{"compound": "Hf(NH)I₃(ads) on HfN(100) with Hf/N termination", "method": "rev-vdW-DF2", "remark": "the program warned about an electronic state", "shortest adsorbate-to-substrate Hf–N bond distance [Å]": 2.13, "shortest Hf-Hf bond length at the adsorbate/surface interface [Å]": 3.07, "shortest adsorbate-to-substrate I–Hf bond distance [Å]": 2.99, "shortest adsorbate-to-substrate N–Hf bond distance [Å]": 2.12, "longest Hf–I bond in the adsorbed species [Å]": 3.00, "adsorbate Hf–N bond length [Å]": 1.98}